According to r2SCANh, PdCuAl2 (Fm-3m, #225) has a net magnetic moment μ of 0.0 Bohr magnetons per atom. According to r2SCAN+rVV10, Rb2ScAlAs4 (P42/m) has a net magnetic moment μ of 0.0 Bohr magnetons per atom. According to HSE06, Li2SeCl6 (P1) has a Heyd–Scuseria–Ernzerhof (HSE06) energy gap Eg of 3.51 eV. According to r2SCAN+rVV10, Rb2PdI2Br4 (I4/mmm, #139) (remark: without LO-TO splitting) has a maximum zone-center phonon frequency (no LO-TO splitting) of 257 cm^-1. According to r2SCAN+rVV10, Tl3Bi2I9 (P-3m1) has an atomic volume of 45 A^3/atom. At the r2SCAN+rVV10 level, Sc2Mo3Si3 (I4/m, #87) shows a ħω_p (largest principal component) of 2.51 eV. At the phonons alone in r2SCAN, at 300 K level, ZrTiAs (I4/mmm) shows a r2SCAN electron mean free path at 300 K of 9.4 nm. At the r2SCAN with independent particles and HSE06's gap, at 589 nm level, orthorhombic Sb2O3 (Pccn, #56) shows a Δn at 589 nm (for hν < direct Eg) of 0.177 and a refractive index n at 589 nm (below the direct band gap) of 2.25. According to r²SCAN, Sr2YbPt2 (P-3m1, #164) has a net magnetic moment μ of 0.0 Bohr magnetons per atom. According to r²SCAN, NbNi6Al (P63/mmc) has an atomic volume of 12 A^3/atom. According to r²SCAN, CsCl-type LuMg has a ΔHf of 0.0 eV atom⁻¹. At the Boltzmann equation in PET-OMAD (on a structure that the potential relaxed and DFT didn't) level, BiRhS (Pca21, #29) (temperature: 300) shows a directionally averaged lattice contribution to the thermal conductivity at 300 K (MLFF + BTE) of 17.80 W m-1 K-1, a κL along the highest-κL direction (BTE, MLIP, 300 K) of 18.50 W m-1 K-1, a smallest eigenvalue of κ_lat (ML potential, phonon BTE, T = 300 K) of 16.6 W m-1 K-1, a lattice thermal conductivity anisotropy ratio κ_max/κ_min at 300 K (BTE, machine-learned potential) of 1.11, an average lattice thermal conductivity without isotope scattering at 300 K from the Boltzmann transport equation with a machine-learned interatomic potential of 17.80 W m-1 K-1 and a mean frequency-normalised phonon linewidth at 300 K from MLIP-based Boltzmann transport of 0.5 %. According to r²SCAN, PdAu (P-6m2, #187) has a phonon-limited electrical resistivity at 300 K in the lowest-resistivity direction of 5.43 μΩ-cm, a ρ_max/ρ_min over crystal directions of 1.15, a phonon contribution to the resistivity at 77 K (Ziman formula, r2SCAN meta-GGA) of 1.07 μΩ-cm, a phonon-limited temperature coefficient of resistivity α (r2SCAN, 300 K) of 0.35 % per K, an electron transport lifetime τtr at 300 K (Drude model, r2SCAN) of 25.4 fs and an unscreened plasma frequency ωp from the r²SCAN functional of 5.82 eV. At the r²SCAN level, Cs2Ba2SnTe (P21/m, #11) shows an atomic volume of 49 A^3/atom. At the r2SCAN+rVV10 level, ICl (P21/c) shows a net magnetic moment μ of 0.0 Bohr magnetons per atom. According to r2SCAN, of the electrons alone, VReO6 (P1, #1) has a refractive index n of 2.407 and a linear birefringence of 0.669.